interstitial hydrogen close to the interface of a-Al2O3 on 1L MoS2, 5.7 Å deep in the amorphous Al2O3 measured from interface #2, number of bonds: 1 to O for charge +1 e, 2 to Al for charge -1 e by HISS (remark: one site in one model; shallow levels aren't counted; its depth differs with its charge) => stable net charge for a Fermi energy anywhere between the band edges of the MoS2 monolayer 1 e
non-bridging O bonded to one Si, replaced by F, near the interface of a-SiO2 on single-layer MoS2, within non-crystalline SiO2, 0.5 Å from interface no. 1 by HSE06+D3(BJ) (remark: one site in one model; shallow levels aren't counted) => stable net charge for a Fermi energy anywhere between the band edges of the MoS2 monolayer 0.00 e
interstitial hydrogen close to the interface of a-HfO2 on 1L MoS2, 0.5 Å deep in the amorphous HfO2 measured from interface #2, number of bonds: 1 to O for charge +1 e, 1 to S for charge -1 e by TASK (remark: one site in one model; shallow levels aren't counted) => stable net charge for a Fermi energy anywhere between the band edges of the MoS2 monolayer 1 e